Computed values

With HSE, we obtain for VMo (Pm-3m) a density of states N(E) averaged over approximately E_F ± 0.4 eV of 0.658 states/eV per atom.

Calculations on Ti6NbMoCo4 (I4/mmm) with AM05 yield a density of states N(E) averaged over approximately E_F ± 0.4 eV of 1.023 states/eV per atom.